Calculated properties

Q: What does revPBE give for a neutral O interstitial defect in CoFe4 [I4/m] (25-site supercell)?
A: The DOS near EF (about ±0.4 eV) is 0.662 states/eV per atom, the spin polarization P close to the Fermi level is -19.02 %, the net μ_spin per cell is 59.95 μ_B and the max. atomic spin moment ms is 2.651 μ_B.

Q: What does DFT (PBEsol) give for a neutral Zn vacancy in rock-salt zinc oxide [Fm-3m] (32-site supercell) (remark: doubtful: the moment doesn't fit the electron count, so bands are partly filled on this k-mesh)?
A: The calculated largest energy gap near the Fermi level is 1.003 eV and the calculated occupied-unoccupied gap is 0.000 eV.
Experiment gives undoped ZnO (hexagonal) a band gap of 3.2 eV (300 K, direct).